Computed values

HSE06 ΔSCF on r2SCAN geometries run on low-density amorphous InGaZnO4 (5.24 g/cm³), O atom (neighbours Ga at 1.86 Å (which has 4 O), In at 2.03 Å (4 O), Zn at 2.14 Å (4 O); 2.02 Å from the defect) at an O vacancy holding one H (charge +1; as H on metal; the missing O was bonded to 1 In, 2 Ga and 1 Zn; nearest metals Ga at 2.0 Å, Ga at 2.0 Å, Zn at 2.1 Å, In at 2.4 Å and Zn at 3.7 Å) (remark: not checked against measurements; a learned potential made the glass; the structure isn't a minimum in HSE06; without the cell's charged background, about 0.2 eV higher per unit of positive charge) finished: O 1s chemical shift in binding energy, referenced to the average of all O sites in the defect-free film = -0.11 eV